Computed values

Formula, Symmetry, System, Theory, Remark, Result
non-crystalline In-Ga oxide of metal composition In:Ga = 1:1, -, "O atom (bonded to 2 In and 2 Ga; 3.23 Å from the defect) at interstitial H (charge -1; as H on metal; nearest metals Ga at 1.8 Å, In at 2.1 Å, In at 2.3 Å, In at 3.0 Å and Ga at 3.3 Å)", LAK on r2SCAN geometries, such values missed their lab check; a learned potential made the glass; usually not the lowest form at this charge, NQCC C_Q for ¹⁷O 2.35 MHz
Si-Sn bond breaking by HF2⁻(aq) in SiGeSn modeled as a SiH2(OH)-SnH3 cluster, -, "3 further explicit waters, etchant at 1 mol/L, associative path", DLPNO-CCSD(T)/CBS//B3LYP-D4 plus ωB97M-V/SMD solvation, this method missed its lab check, "free energy of TS5 (2 H transfers) relative to isolated reactants at 25 °C 14.1 kJ mol⁻¹; relative free energy of the product complex (PC) at 25 °C, with the sum of the isolated reactants set to zero -88.1 kJ mol⁻¹"
amorphous In-Ga-Zn oxide (In:Ga:Zn = 1:2:1), -, "O atom (bonded to 2 In and 1 Ga; 3.13 Å from the defect) at an O vacancy with one H 2.3 Å away (charge -1; as H on metal; the missing O was bonded to 1 In, 2 Ga and 1 Zn; the metals nearest to the vacant site are Ga at 1.6 Å, In at 1.7 Å, Ga at 2.5 Å, Zn at 2.6 Å and In at 3.7 Å)", r2SCAN, "such values missed their lab check; a learned potential made the glass; metals trap two of the electrons, and in HSE06 such forms are almost never as stable as charge +1", NQCC C_Q for ¹⁷O 3.93 MHz; quadrupolar asymmetry 0.48
short-circuited W(110)/wurtzite Ga0.67Sc0.33N(0001)/W(110) capacitor, -, "8 cation planes thick, ordered alloy with zigzag chains of the rarer cation, bcc W strained to fit the film, single domain", r2SCAN+rVV10, the same calculation in HSE06 missed its lab check; an interface reacted, φBn at the interface where P points from the electrode into the film 1.12 eV; conduction-band offset from the electrode Fermi level (P toward the interface) 1.80 eV; p-type SBH (polarization away from the interface) 2.35 eV; hole barrier height for polarization directed toward the interface 1.67 eV
a free-standing (-111) film of 5 cation layers cut from monoclinic (P21/c) HfO2, -, with 1 HF taken up on each face per 44 Å² cell, r2SCAN+rVV10, not checked against measurements; sensitive to the arrangement of H; the k-mesh can miss a band edge, ionization energy averaged over both surfaces 6.94 eV; electron affinity χ (two-surface average) 2.23 eV
gaseous AlH2(PH3), -, name: dihydrido(phosphine)aluminium, binary-encounter-Bethe (BEB) theory on G0W0 levels//ωB97X-D3(BJ), not checked against measurements, total electron-impact ionization cross section at 50 eV 10.1 Å²; total electron-impact ionization cross section at 70 eV 9.78 Å²; total electron-impact ionization cross section at 100 eV 8.84 Å²; total electron-impact ionization cross section at 200 eV 6.33 Å²; total electron-impact ionization cross section at 500 eV 3.43 Å²; total electron-impact ionization cross section at 1000 eV 2.01 Å²
aqueous reaction H4F2N2Si2 (SMILES F[Si]1(F)N[SiH2]N1) + H2O → SiF2(OH)(NHSiH2NH2), -, "undissociated molecules at 1 mol/L in pure water, no explicit solvent", ωB97M-V/C-PCM//B3LYP-D4, checked against only a few measurements, free energy of reaction ΔGr (T = 25 °C) -100.3 kJ mol⁻¹
"TiN(111), with a full layer of NH in the places of the next N", -, "etch step *NH + HF(g) → F (on 1 Ti) + *NH-H (HF splitting its H-F bond), 0.93 nm² cell", r2SCAN+rVV10, not checked against measurements, adsorption energy before reaction (negative if bound) -0.50 eV
"SiH3CH3(ads) → SiH2CH3(ads) + H(ads) on Si-terminated PtSi(011), axes b < a < c, at an F precoverage of 7.6 nm⁻²", -, 1.58 nm² cell, r2SCAN+rVV10//rev-vdW-DF2, "the same calculation in rev-vdW-DF2 missed its lab check on clean surfaces' barriers; the layer has a lower arrangement that the search missed; the saddle has no imaginary mode on a rigid slab; the surface itself rearranges; counts from the reactant's rearranged layer; the top may be too high, as its layer is in a higher form than the reactant's; may include a further rebuilding of the surface; it binds differently on the clean surface", "TS energy shift, covered minus clean surface, gas-referenced 0.21 eV"
pristine Cu(110), -, "surface Cu atom (bonded to 11 Cu, and to Zn of the adsorbate; 1.1 Å below the adsorbate-free surface's top heavy atom) beside the adsorbed product of the step ZnEt2 → ZnEt* + Et*, coverage 0.93 per nm²", r2SCAN+rVV10, the product may have lower forms, lower end of the Cu–Cu bond-length range 2.48 angstrom; Cu-Cu bond length (max) 2.55 angstrom; Cu–Zn bond length to the adsorbate 2.45 angstrom
isolated slab with 6 metal-atom layers built from bulk P21/c HfO2 in the (001) orientation, -, "2×1 cell, bare, doped with 1 Mg for Hf and 1 O vacancy per 53 Å² cell, dopants in the second cation layer", LDA on r2SCAN+rVV10 geometries, not checked against measurements, solution energy of Mg taking up rock-salt MgO and giving off monoclinic HfO2 1.078 eV per Mg; doping-induced shift of the dopant-side vacuum level relative to the far-side vacuum level 0.47 eV
entrance-channel complex of the gas-phase Ta(CH3O)(CH3)3Cl + CH3OH → Ta(CH3O)2(CH3)3 + HCl protolysis, -, singlet, PBE0-D3(BJ)//ωB97X-D3(BJ), not checked against measurements, enthalpy relative to the separated reactants at 298 K -21.9 kJ mol⁻¹
single C atom on a pristine freestanding h-BN monolayer, -, -, HSE06-D3(BJ) on r2SCAN+rVV10 geometries, "r2SCAN+rVV10 missed the one such barrier measured; bonds of the sheet break open; a trap on the path costs more to leave; the atom probably desorbs more easily than it passes; assumes that the spin changes freely; partly strain, at r2SCAN+rVV10's lattice constant", sheet-crossing barrier Eb referenced to the landing site 1.95 eV
"gas-phase abstraction by NH2 from the cobalt complex Co(tmeda)Cl2, yielding Co(CH3N(CH2)CH2CH2N(CH3)CH3)Cl2 and NH3", -, tmeda: tetramethylethylenediamine, ωB97M-V//ωB97X-D3(BJ), this method missed its lab check on transition metals' reaction enthalpies; spin-contaminated, "ΔH of reaction at 298 K -82.2 kJ mol⁻¹; ΔG_rxn (100 °C, 1 bar) -79.1 kJ mol⁻¹; ΔG_rxn (200 °C, 1 bar) -78.4 kJ mol⁻¹; ΔG_rxn (300 °C, 1 bar) -77.7 kJ mol⁻¹; ΔG_rxn (400 °C, 1 bar) -77.0 kJ mol⁻¹"
Cu2O(111) (clean surface), -, "surface Cu atom (bonded to 2 H and O, and to B of the adsorbate; 0.5 Å below the adsorbate-free surface's top heavy atom) beside reacted B2H6 (rearranged), coverage 0.81 per nm²", HSE06 ΔSCF on r2SCAN+rVV10 geometries, "its lab check passed, but had no case like this; another termination may be more stable; the surface is metastable, as it has a lower form; includes a rearrangement of the slab; its calibration, in a metal, may not carry over; other products may be lower; less sure for a transition metal in a compound", binding energy Eb of the copper 2p3/2 level with respect to the vacuum level of the surface without adsorbates (calibrated to one measured line) 937.94 eV
rutile SnO2, P42/mnm, "Mn on Sn's site, charge 0, spin 3/2, about D2h symmetry, nucleus: O with 1 Mn at 1.96 Å and 2 Sn at 2.09 Å, 1.96 Å from the atom with the most spin, mean of 2 alike", HSE06, -, isotropic part of the ¹⁷O hyperfine tensor 2.09 MHz; ¹⁷O anisotropic HFCC A_aniso (A∥ = A_iso + 2A_aniso) 3.06 MHz; ¹⁷O CQ 7.41 MHz; η_EFG 0.41; integrated spin magnetization in the atom's Voronoi volume -0.016 electrons; PAW-sphere s spin population of the atom -0.001 electrons
gaseous trimethylamine (NMe3), -, "C atom (bonded to 3 H and N; one of 3 alike), isolated molecule", CCSD(T) with a fixed core hole on r2SCAN+rVV10 geometries, -, C 1s core-level shift with respect to C bound to 4 H atoms in gaseous CH4 0.47 eV
"Si0.5Ge0.5(100), with OH on each dimer's Si and H on its Ge, on alternate sides of the row", -, "surface Si atom (bonded to O and 2 Ge, and to 2 O of the adsorbate; 0.8 Å below the adsorbate-free surface's top heavy atom) beside intact adsorbed RuO4, coverage 0.82 per nm²", PBEsol ΔSCF on r2SCAN+rVV10 geometries, "its lab check passed, but had no case like this; one random arrangement of the alloy; at best metastable, as a reacted form is lower; a bond of the surface opens", binding energy Eb of the silicon 2p3/2 level with respect to the vacuum level of the surface without adsorbates (calibrated to one measured line) 105.34 eV; Si 2p3/2 binding energy shift relative to the substrate peak 1.58 eV
gaseous SiCl3(OMe), -, name: trichloro(methoxy)silane, binary-encounter-Bethe (BEB) theory on G0W0 levels//ωB97X-D3(BJ), not checked against measurements, Maxwellian-averaged ionization rate coefficient at an electron temperature of 2 eV 2.1e-16 m³/s; Maxwellian-averaged ionization rate coefficient at an electron temperature of 3 eV 2.3e-15 m³/s; Maxwellian-averaged ionization rate coefficient at an electron temperature of 5 eV 1.8e-14 m³/s; Maxwellian-averaged ionization rate coefficient at an electron temperature of 10 eV 1.1e-13 m³/s
AlN(10-10) surface with every topmost Al capped by one NH2 and every topmost N by one H, -, "Ta atom (in H7N3Ta; bonded to 3 N, and to 2 N of the surface) of the adsorbed product of the step N-H* + N-Ta(NH2)4* → (N)2Ta(NH2)3* + NH3 (earlier: TaCl5 binds at N-H and loses Cl as HCl, then NH3 replaces the grafted group's Cl with NH2, releasing HCl (four times)), coverage 1.08 per nm²", PBEsol ΔSCF on r2SCAN+rVV10 geometries, "its lab check passed, but had no case like this; one NH2 had gained or lost an atom beforehand, which the equation doesn't show; its calibration, in a metal, may not carry over; the product may have lower forms; less sure for a transition metal in a compound", binding energy Eb of the tantalum 4f7/2 level with respect to the vacuum level of the surface without adsorbates (calibrated to one measured line) 27.93 eV
reaction HiPr-amd* → iPr-amd* + H* on Ni/Si-terminated NiSi(010) (axes b < a < c), -, "HiPr-amd: N,N'-diisopropylacetamidine, iPr-amd: N,N'-diisopropylacetamidinate", harmonic transition-state theory on optB88-vdW//rev-vdW-DF2, the same calculation in rev-vdW-DF2 missed its lab check on barriers, log₁₀ of the forward rate constant kf (s⁻¹) at 200 °C 3.0; log₁₀ of the forward rate constant kf (s⁻¹) at 300 °C 4.8; log₁₀ of the forward rate constant kf (s⁻¹) at 400 °C 6.0; base-10 logarithm of the per-site reverse rate constant in s⁻¹ at 300 °C and unit coverages -0.1; log10 of the reactive sticking probability at 300 °C 0.0
hydroxylated w-ZnO(0001) with a bridging OH coverage of 5.6 nm⁻², -, "Cl atom (bonded to Si, and to Zn of the surface) of intact adsorbed SiH2Cl2, coverage 0.92 per nm²", r2SCAN+rVV10, "the slab has an unscreened polarization field; at best metastable, as a reacted form is lower; a bond of the surface opens", length of the Cl–Si bond 2.19 angstrom; Cl(adsorbate)-Zn(surface) bond distance 2.46 angstrom; height h above the top non-H atom of the adsorbate-free slab 1.0 angstrom
CsCl-type RuAl(110)/12.7 N atoms per nm²/CsCl-type RuAl(110) junction, -, "listed from the bottom up, close-packed rows parallel", r2SCAN, an idealized interface; a lower structure may exist, Bader charge per area on the N (positive = electron loss) -22.4 e/nm²
Al7BN8, Cm, "lithium replacing boron (Li_B), an ordered alloy", HSE06, -, zero-phonon line for electron capture in charge state -1 3.69 eV; reorganization energy for electron capture by the q = -1 defect 0.83 eV; average phonon energy ⟨ħω⟩ for electron trapping at a defect of charge -1 79 meV; lower limit of the Huang-Rhys parameter for electron capture at q = -1 10.5; classical activation energy for non-radiative electron capture by a centre of charge -1 2.45 eV; emission maximum assuming radiative electron capture by a center of charge -1 2.86 eV